At the PBE level, monoclinic NbTaN₂ [No. 5] (+0.5% equibiaxial strain in (010)) shows a mean atomic volume of 11.6 Å3/atom.
According to PET-OMat-S (machine-learned potential), CdZnTe2 [R3m] (+2% biaxial strain in the (0001) plane, other dimensions held) has an energy relative to the unstrained structure of 6.840 meV/atom and a mean biaxial stress (tension positive) of 1.591 GPa.
At the PET-MAD-S 1.6 (machine-learned potential) level, trigonal GaInAsSb [No. 156] (-1% equibiaxial strain in (0001)) shows an energy relative to the unstrained structure of 1.764 meV/atom and a mean biaxial stress (tension positive) of -0.999 GPa.
At the LAK level, tetragonal CuO [No. 131] shows a density of states N(E) averaged over approximately EF ± 0.2 eV of 0.540 states/eV per atom and an average Fermi velocity of 3.020 10⁵ m/s.
Experimentally, unstrained CeO2 (Fm-3m) has a band gap of 3.19 eV. At the r2SCAN level, ceria (CeO₂) ([110]–[001] shear strain: +1.5%) shows a calculated band gap of 2.15 eV.
According to PBEsol+D3(BJ), tetragonal SnZnO₂ [No. 99] has a reciprocal of the direction-averaged inverse hole effective mass of 1.231 m0.
According to PBE, monoclinic GaAl₃N₄ [No. 6] has a mass per unit volume of 3.931 g/cm3, an average nearest-neighbor distance ⟨dNN⟩ of 1.908 Å, a unit cell dimension a of 5.082 Å, a lattice parameter b of 3.150 Å, a cell length c of 5.454 Å and a conventional unit-cell parameter β of 90.04 degrees.
At the MACE-MPA-0 (machine-learned potential) level, tetragonal ScCaSi [No. 129] shows a wavenumber of the lowest-lying optical phonon at the Brillouin zone centre (negative if imaginary) of 111.2 cm^-1.
At the PBE level, CuZr [Cm] (-2% biaxial strain in the (100) plane) shows a calculated band gap of 0.00 eV.
According to PET-OMAD-S (machine-learned potential), Mg3Cd4S2Se5 [R3m] has a mean atomic volume of 26.3 Å3/atom.
At the WC level, Ni3ZnN [Pm-3m] (on the lattice of Ni3ZnC) shows a total magnetic moment per atom of 0.00 Bohr magnetons per atom.
At the r2SCAN level, trigonal ZnCd₂SeTe₂ [No. 156] shows a mean atomic volume of 30.6 Å3/atom.